Calculated properties

Crystal, Method, Result
Ag(111) on PbF2(110) (fluorite structure), r²SCAN+rVV10 with HSE06 band edges, Schottky barrier height for electrons 2.50 eV
Rh₂P(111)/PaN(111) stack, r²SCAN+rVV10, separation work 4.44 J/m^2; shortest nearest-neighbor distance across the interface 2.46 Å; contact potential 1.52 eV